vacuum-separated Hf0.5Zr0.5O2 (111) slab containing 6 cation layers and constructed from the monoclinic structure (space group P21/c), Hf and Zr in alternate planes, bare, doped with 1 La for Hf and 1 interstitial H per 49 Å² cell, dopants in the middle layers | one-shot HSE06 on r2SCAN+rVV10 orbitals and geometries (remark: not checked against measurements) | doping reaction energy (reactants: H2O and hexagonal La2O3, by-product: monoclinic HfO2) 0.986 eV per La